Computed values

Crystal & Space group & Functional & Result \\
\hline
Cs2BaNb2O7 & Fmm2, no. 42 & HSE & theoretical band gap 3.6 eV \\
orthorhombic ErNiO3 & - & r²SCAN & formation energy -2.6 eV/atom \\
Cd5ZnO6 & C2/m, no. 12 & r2SCANh & theoretical least direct gap 0.99 eV; density 8.09 g/cm³; energy above competing phases 44 meV/atom \\
Bi2MgO5 & Pbca & HSE & formation energy -1.4 eV/atom \\